DFT results

According to DFT-HSE06, Ba2Pd6GaAs [R-3m] has a ΔHf of -0.85 eV atom⁻¹. At the PET-MAD-S 1.6+D3(BJ) (machine-learned potential) level, C6H22Br4N2Sn [P-1] (remark: without LO-TO splitting) shows an ω_max(Γ) of 3175 1/cm.